First-principles data

perovskite SrTiO3 with 1 Sc for Ti and 1 interstitial H in 8 formula units, lowest arrangement found, stress-free, space group P1, pseudocubic axes a ≤ b ≤ c by r2SCAN+rVV10 (remark: this method missed its lab check; the cell is polar, so this may be a frozen ferroelectric's response; omits the quantum motion that keeps real SrTiO3 non-polar) -> ω_soft (E ∥ a) 113 cm^-1, soft-mode frequency along the b axis 36 cm^-1, soft TO mode frequency for E ∥ c 149 cm^-1, ratio of the soft-mode dielectric strength to the ionic permittivity along a 0.16, soft-mode fraction of the ionic dielectric constant along b 0.40, soft-mode fraction of the ionic dielectric tensor component ε_ion,cc 0.11
anatase TiO2:Ga (2 Ga replacing Ti, 1 O vacancy, 12-formula-unit cell), minimum-energy configuration among those examined, no residual stress, sp. gr. C2/m, anatase parent-cell axes (a ≤ b) by PBEsol (remark: the same calculation in r2SCAN+rVV10 missed its lab check) -> ω_soft (E ∥ a) 260 cm^-1, soft-mode frequency along the b axis 114 cm^-1, soft TO mode frequency for E ∥ c 302 cm^-1, ratio of the soft-mode dielectric strength to the ionic permittivity along a 0.51, soft-mode fraction of the ionic dielectric constant along b 0.15, soft-mode fraction of the ionic dielectric tensor component ε_ion,cc 0.25
rocksalt MgO with 4 Mg replaced by Be in a supercell of 16 formula units, single SQS, (111) film under +1% biaxial strain, space group P1, pseudocubic axes a ≤ b ≤ c by PBEsol (remark: the same calculation in r2SCAN+rVV10 missed its lab check; for one orientation of the dopants; r2SCAN+rVV10 missed a lab check of how strain shifts anatase's soft mode) -> ω_soft (E ∥ a) 377 cm^-1, soft-mode frequency along the b axis 378 cm^-1, soft TO mode frequency for E ∥ c 413 cm^-1, ratio of the soft-mode dielectric strength to the ionic permittivity along a 0.12, soft-mode fraction of the ionic dielectric constant along b 0.08, soft-mode fraction of the ionic dielectric tensor component ε_ion,cc 0.12
nonstoichiometric perovskite CaTiO3 missing 1 Ti and 2 O per 8-formula-unit supercell, lowest-energy configuration found, zero stress, space group P1, pseudocubic axes with a ≤ b ≤ c by LDA (remark: the same calculation in r2SCAN+rVV10 missed its lab check; the cell is polar, so this may be a frozen ferroelectric's response) -> ω_soft (E ∥ a) 90 cm^-1, soft-mode frequency along the b axis 136 cm^-1, soft TO mode frequency for E ∥ c 124 cm^-1, ratio of the soft-mode dielectric strength to the ionic permittivity along a 0.16, soft-mode fraction of the ionic dielectric constant along b 0.22, soft-mode fraction of the ionic dielectric tensor component ε_ion,cc 0.10
Al/F co-substituted rutile TiO2 (1 Ti-site Al and 1 O-site F per 8 f.u.), coherent epitaxial (101) film on IrO2, most stable of the arrangements tested, P1 structure, in the ideal rutile frame by r2SCAN+rVV10 (remark: this method missed its lab check; for one orientation of the dopants; r2SCAN+rVV10 missed a lab check of how strain shifts anatase's soft mode; undoped rutile TiO2 comes out much too soft) -> ω_soft (E ∥ a) 78 cm^-1, soft-mode frequency along the b axis 101 cm^-1, soft TO mode frequency for E ∥ c 122 cm^-1, ratio of the soft-mode dielectric strength to the ionic permittivity along a 0.11, soft-mode fraction of the ionic dielectric constant along b 0.10, soft-mode fraction of the ionic dielectric tensor component ε_ion,cc 0.61
perovskite cell of 8 SrTiO3 units with 4 of its strontium atoms replaced by barium, one quasi-random cell, (001) film clamped to the lattice of SrMoO3, space group Cc, pseudocubic axes a ≤ b by LDA (remark: the same calculation in r2SCAN+rVV10 missed its lab check; for one orientation of the dopants; the cell is polar, so this may be a frozen ferroelectric's response; r2SCAN+rVV10 missed a lab check of how strain shifts anatase's soft mode; omits the quantum motion that keeps real SrTiO3 non-polar) -> ω_soft (E ∥ a) 91 cm^-1, soft-mode frequency along the b axis 91 cm^-1, soft TO mode frequency for E ∥ c 63 cm^-1, ratio of the soft-mode dielectric strength to the ionic permittivity along a 0.14, soft-mode fraction of the ionic dielectric constant along b 0.14, soft-mode fraction of the ionic dielectric tensor component ε_ion,cc 0.93
a (001) superlattice of rutile TiO2 and SnO2, 2 and 1 cation planes in turn, stress-free, space group P21/c, the ideal rutile cell's axes a ≤ b by PBEsol (remark: the same calculation in r2SCAN+rVV10 missed its lab check; the rutile cell can't hold a distortion that may lower it; undoped rutile TiO2 comes out much too soft) -> ω_soft (E ∥ a) 197 cm^-1, soft-mode frequency along the b axis 185 cm^-1, soft TO mode frequency for E ∥ c 217 cm^-1, ratio of the soft-mode dielectric strength to the ionic permittivity along a 0.77, soft-mode fraction of the ionic dielectric constant along b 0.85, soft-mode fraction of the ionic dielectric tensor component ε_ion,cc 0.26
perovskite cell of 8 SrHfO3 units with 4 of its strontium atoms replaced by barium, zero-stress SQS, single configuration, sp. gr. Pmm2, pseudocubic c ≥ b ≥ a by PBEsol (remark: the same calculation in r2SCAN+rVV10 missed its lab check) -> ω_soft (E ∥ a) 37 cm^-1, soft-mode frequency along the b axis 68 cm^-1, soft TO mode frequency for E ∥ c 123 cm^-1, ratio of the soft-mode dielectric strength to the ionic permittivity along a 0.12, soft-mode fraction of the ionic dielectric constant along b 0.11, soft-mode fraction of the ionic dielectric tensor component ε_ion,cc 0.13
perovskite SrTiO3 with 4 Sr replaced by La and 4 Ti by Al in a supercell of 8 formula units, a single unstressed quasirandom cell of Cc symmetry, pseudocubic lattice parameters a ≤ b ≤ c by LDA (remark: the same calculation in r2SCAN+rVV10 missed its lab check; omits the quantum motion that keeps real SrTiO3 non-polar) -> ω_soft (E ∥ a) 182 cm^-1, soft-mode frequency along the b axis 152 cm^-1, soft TO mode frequency for E ∥ c 152 cm^-1, ratio of the soft-mode dielectric strength to the ionic permittivity along a 0.25, soft-mode fraction of the ionic dielectric constant along b 0.20, soft-mode fraction of the ionic dielectric tensor component ε_ion,cc 0.20
Ba-substituted Ruddlesden-Popper Sr3Ti2O7 (2 Ba on Sr sites per 2 f.u.), lowest arrangement found, stress-free, space group I4/mmm, the ideal Ruddlesden-Popper cell's axes a ≤ b by PBEsol (remark: the same calculation in r2SCAN+rVV10 missed its lab check) -> ω_soft (E ∥ a) 71 cm^-1, soft-mode frequency along the b axis 71 cm^-1, soft TO mode frequency for E ∥ c 200 cm^-1, ratio of the soft-mode dielectric strength to the ionic permittivity along a 0.50, soft-mode fraction of the ionic dielectric constant along b 0.50, soft-mode fraction of the ionic dielectric tensor component ε_ion,cc 0.29
a (110) superlattice of perovskite SrTiO3 and BaTiO3, 1 and 3 cation planes in turn, stress-free, space group Pm, pseudocubic axes a ≤ b by PBEsol (remark: the same calculation in r2SCAN+rVV10 missed its lab check; the cell is polar, so this may be a frozen ferroelectric's response; omits the quantum motion that keeps real SrTiO3 non-polar) -> ω_soft (E ∥ a) 153 cm^-1, soft-mode frequency along the b axis 153 cm^-1, soft TO mode frequency for E ∥ c 145 cm^-1, ratio of the soft-mode dielectric strength to the ionic permittivity along a 0.22, soft-mode fraction of the ionic dielectric constant along b 0.22, soft-mode fraction of the ionic dielectric tensor component ε_ion,cc 0.52
rutile TiO2 with 2 Sc for Ti and 1 O vacancy in 8 formula units, lowest arrangement found, (001) film at 0% biaxial strain, space group Imm2, the ideal rutile cell's axes a ≤ b by PBEsol (remark: the same calculation in r2SCAN+rVV10 missed its lab check; r2SCAN+rVV10 missed a lab check of how strain shifts anatase's soft mode; undoped rutile TiO2 comes out much too soft) -> ω_soft (E ∥ a) 216 cm^-1, soft-mode frequency along the b axis 216 cm^-1, soft TO mode frequency for E ∥ c 258 cm^-1, ratio of the soft-mode dielectric strength to the ionic permittivity along a 0.49, soft-mode fraction of the ionic dielectric constant along b 0.49, soft-mode fraction of the ionic dielectric tensor component ε_ion,cc 0.31
perovskite cell of 8 SrTiO3 units with 6 of its strontium atoms replaced by calcium, single SQS, zero stress, space group P42mc, pseudocubic axes a ≤ b ≤ c by LDA (remark: the same calculation in r2SCAN+rVV10 missed its lab check; the perovskite cell's tilts and polarity may come from its cation order; the cell is polar, so this may be a frozen ferroelectric's response; omits the quantum motion that keeps real SrTiO3 non-polar) -> ω_soft (E ∥ a) 91 cm^-1, soft-mode frequency along the b axis 91 cm^-1, soft TO mode frequency for E ∥ c 99 cm^-1, ratio of the soft-mode dielectric strength to the ionic permittivity along a 0.47, soft-mode fraction of the ionic dielectric constant along b 0.47, soft-mode fraction of the ionic dielectric tensor component ε_ion,cc 0.37
rutile TiO2 with 1 Sr for Ti and 2 interstitial H in 16 formula units, lowest arrangement found, stress-free, space group P1, the ideal rutile cell's axes a ≤ b by PBEsol (remark: the same calculation in r2SCAN+rVV10 missed its lab check; the rutile cell can't hold a distortion that may lower it; undoped rutile TiO2 comes out much too soft) -> ω_soft (E ∥ a) 67 cm^-1, soft-mode frequency along the b axis 99 cm^-1, soft TO mode frequency for E ∥ c 74 cm^-1, ratio of the soft-mode dielectric strength to the ionic permittivity along a 0.10, soft-mode fraction of the ionic dielectric constant along b 0.11, soft-mode fraction of the ionic dielectric tensor component ε_ion,cc 0.16
perovskite cell of 8 CaTiO3 units with 2 of its titanium atoms replaced by hafnium, one SQS supercell relaxed to zero stress, P21 symmetry, pseudocubic a ≤ b ≤ c by LDA (remark: the same calculation in r2SCAN+rVV10 missed its lab check) -> ω_soft (E ∥ a) 73 cm^-1, soft-mode frequency along the b axis 117 cm^-1, soft TO mode frequency for E ∥ c 96 cm^-1, ratio of the soft-mode dielectric strength to the ionic permittivity along a 0.74, soft-mode fraction of the ionic dielectric constant along b 0.15, soft-mode fraction of the ionic dielectric tensor component ε_ion,cc 0.33
perovskite-structured BaTiO3, (001) epitaxial film at a biaxial misfit strain of -1%, P4mm phase, pseudocubic axes chosen so that a ≤ b by LDA (remark: the same calculation in r2SCAN+rVV10 missed its lab check; functionals give different space groups; the cell is polar, so this may be a frozen ferroelectric's response; r2SCAN+rVV10 missed a lab check of how strain shifts anatase's soft mode) -> ω_soft (E ∥ a) 58 cm^-1, soft-mode frequency along the b axis 54 cm^-1, soft TO mode frequency for E ∥ c 176 cm^-1, ratio of the soft-mode dielectric strength to the ionic permittivity along a 1, soft-mode fraction of the ionic dielectric constant along b 1, soft-mode fraction of the ionic dielectric tensor component ε_ion,cc 0.28